When a free-standing 2D crystal of HfSSe [P3m1, #156] (1-layer-thick film) is calculated with LDA, the conduction band minimum below the vacuum level is 5.29 eV. We ran LDA on the (010) surface plane of ordered Co₂Si₀.₅Ge₀.₅ [P2₁/m, #11] (5.6-Å-thick slab) and found that its N(E) within ~0.2 eV of E_F is 1.323 states/eV per atom, its degree of spin polarisation around E_F is -54.37 % and its largest local spin magnetic moment μ_spin is 1.561 μB.